Q: What does HSE give for a neutral Nb vacancy (site 5 of 5) in Nb12PtSn3 (space group Pmmm) (32-atom cell, from the pure elements) (remark: doubtful: it includes the strain energy of another functional's geometry)?
A: The defect formation energy is 2.50 eV.